silicon nitride (Si3N4) (No. 176) (β-Si3N4-type structure, in biaxial tension in (11-20), equal strains in the plane, free along its normal) was studied in RPBE (remark: not checked against measurements; in r2SCAN an instability sets in before the peak; the crystal gives way abruptly), where its ideal biaxial strength (first peak of the true stress) equals 46.0 GPa and its engineering biaxial strain at the peak stress equals 20 %.
Within RPBE, gallium(III) arsenide (GaAs) (No. 216) (in biaxial tension in (111), equal strains in the plane, free along its normal) (remark: not checked against measurements) is found to have an ideal biaxial strength (first peak of the true stress) of 9.68 GPa and an engineering biaxial strain at the peak stress of 20 %.
Within PBEsol, silicon dioxide (SiO2) (No. 152) (α-quartz structure, in biaxial tension in (10-10), equal strains in the plane, free along its normal) (remark: not checked against measurements; the crystal gives way abruptly) is found to have an ideal biaxial strength (first peak of the true stress) of 32.5 GPa and an engineering biaxial strain at the peak stress of 22 %.
Within RPBE, gallium(III) oxide (Ga2O3) (No. 12) (β-gallia-type structure, axes b < c < a, β = 104°, in biaxial tension in (100), equal strains in the plane, free along its normal) (remark: not checked against measurements; in r2SCAN an instability sets in before the peak) is found to have an ideal biaxial strength (first peak of the true stress) of 9.83 GPa and an engineering biaxial strain at the peak stress of 6.8 %.